An O atom (bonded to 1 In, 1 Ga and 1 Zn; to 2 In, 1 Ga and 1 Zn without the defect; 2.95 Å from the defect) at an O vacancy (charge 0; the missing O was bonded to 2 In and 2 Zn; nearest metals In at 1.4 Å, Zn at 1.8 Å, In at 2.4 Å, Zn at 2.8 Å and In at 3.8 Å) in amorphous InGaZnO4 (a-InGaZnO4) was studied in r2SCAN meta-GGA (remark: such values missed their lab check; a learned potential made the glass), where its ¹⁷O QCC (C_Q) equals 4.80 MHz and its quadrupolar asymmetry equals 0.87.